Formula & Space group & Method & Remark & Alloy formation enthalpy from the P-1 parent compounds Ba2IrBiO6 and Sr2IrBiO6 [meV per atom] \\
\hline
BaSrIrBiO6 & P1, triclinic & DFT (LDA) & doubtful: it includes the strain energy of another functional's geometry & 7.946 \\